formula & space group & method & static permittivity \\
\hline
Na$_{2}$CN$_{2}$ (sodium carbodiimide) & #12 & r²SCAN & 6.0 \\
Bi4As4O11S & P1 & r²SCAN+D4 & 18.5 \\
FeTi$_{6}$SbO$_{16}$ & #47 & r²SCAN+U, with PBEsol+U's ε∞ & 201.2 \\
ordered W$_{0.5}$Mo$_{0.5}$S$_{4}$ & #38 & r²SCAN+rVV10 & 8.3 \\
NaSmCoTaO$_{6}$ & #31 & r²SCAN & 28.1 \\
TlPb2InSe4 & Cmmm & r²SCAN & 83.4 \\
CdTi$_{2}$O$_{5}$ & #63 & r²SCAN & 33.3 \\
TlBaTiTaO6 & R3m & r²SCANh & 48.1 \\